PBEsol gives a neutral Ru-on-Fe antisite defect (site 1 of 3) in Fe3RuSr4O12 (space group P4/mmm) (40-atom supercell, elemental reference states) (remark: doubtful: the cell isn't fully relaxed) an energy of formation of 1.47 eV. PET-OMat-S (machine-learned potential) gives a neutral Ta-on-Nb antisite in Ta2NbW3 (space group Cmmm) (36-atom cell, from the pure elements) an energy of formation of -0.15 eV. vdW-DF3-opt2 predicts that a neutral Te vacancy (site 4 of 5) in MgHg3ZnTe5 (space group Cm) (30-atom cell, from the pure elements) (remark: doubtful: it includes the strain energy of another functional's geometry) has an energy of formation of 3.17 eV. r2SCAN gives a neutral Sb-on-As antisite defect (site 3 of 4) in In7P2As4Sb (space group R3m) (42-atom supercell, elemental reference states) an energy of formation of 0.48 eV. r2SCAN gives a neutral Ni self-interstitial in Ni4MoTiSi9 (space group Cm) (45-atom supercell, elemental reference states) an energy of formation of -0.58 eV. LDA gives a neutral S vacancy defect (next to 3 Hf) in PtHfS4 (space group P-3m1) (24-atom supercell, elemental reference states) (remark: doubtful: it includes the strain energy of another functional's geometry) an energy of formation of 4.52 eV. PBEsol predicts that a neutral Zr vacancy defect in Al3CuNiPdZr3 (space group P-6) (27-atom supercell, elemental reference states) has an energy of formation of 3.48 eV. rVV10 predicts that a neutral Cl vacancy defect (site 2 of 8) in W6PCl17 (space group Imm2) (24-atom supercell, elemental reference states) (remark: doubtful: the cell isn't fully relaxed) has an energy of formation of 3.15 eV.